Crystal; System; Theory; Remark; Result
CH(ads) → C(ads) + H(ads) on Rh(211) covered with 5.6 C atoms nm⁻²; lateral cell area: 1.07 nm²; r²SCAN+rVV10//rev-vdW-DF2; "the same calculation in rev-vdW-DF2 missed its lab check on clean surfaces' barriers; the layer rearranges into a lower form than its reference; the layer has a lower arrangement that the search missed; the surface itself rearranges; counts from the reactant's rearranged layer; the slab's lower magnetic state isn't used"; "ETS − EIS, with the adsorbed reactant as initial state 1.20 eV; reverse reaction barrier with respect to separately adsorbed products 0.92 eV"
dissociation of adsorbed acac into adsorbed CH3C(O)CHC(CH2)O and H on Ir(100); acac: acetylacetonate; RPBE//rev-vdW-DF2; -; ETS − EIS, with the adsorbed reactant as initial state 0.88 eV